Simulation summary

r2SCAN, against HSE06's band edges predicts that a zinc-on-indium substitution in tetragonal AlInP2 (space group P-4m2) has a defect's acceptor level, above the valence-band top of 0.10 eV and a defect's deepest level, from the nearer band edge of 0.10 eV.

r2SCAN+rVV10 gives tetragonal Ta3S2 (space group I4/mmm) a density of 11.64 g/cm³, an energy above competing phases of 140 meV/atom, a cohesive energy of 6.98 eV/atom and a states at Fermi level of 0.36 per eV per atom.